Bi2VO5 (Pbcn) was studied in HSE06, where its site magnetic moment (max.) equals 0.72 Bohr magnetons, its μ0M equals 0.00 T and its ferromagnetic stabilization energy relative to the lowest competing magnetic order equals -9 meV per magnetic atom.
Within r2SCAN, InTi2S4 (#227) is found to have a total magnetic moment per atom of 0.00 μ_B/atom.
Within r2SCAN, Y7B (P21) is found to have an E_f of -0.01 eV per atom.
Hf2MnAl3 (#166) was studied in r2SCAN, where its site magnetic moment (max.) equals 3.22 Bohr magnetons, its μ0M equals 0.29 T, its modulus of the electron spin polarization P(EF) equals 1 % and its ferromagnetic stabilization energy relative to the lowest competing magnetic order equals 17 meV per magnetic atom.
LiSi2B (#137) was studied in PBEsol, where its average volume per atom equals 12.7 Å³ per atom.
Within r²SCAN+rVV10, aluminum telluride (#11) is found to have an average volume per atom of 32.9 Å³ per atom.
Within r²SCAN+U+rVV10, Fe4SiCl12F4 (#216) is found to have a site magnetic moment (max.) of 4.02 Bohr magnetons, a μ0M of 0.00 T and a ferromagnetic stabilization energy relative to the lowest competing magnetic order of -105 meV per magnetic atom.
spinel Cu2GeO4 (#141) was studied in r²SCAN+U, where its energy by which the lowest altermagnetic ordering is favored over its best non-AM competitor equals -9.7 meV per magnetic atom.